cinnabar-type HgSe (P3221), Ag on Hg's site by r2SCAN+rVV10, against HSE06's band edges => donor transition level below the conduction band minimum 1.19 eV, defect acceptor level above the valence band edge 0.24 eV, deepest defect energy level (above the VBM or below the CBM, whichever is closer) 0.24 eV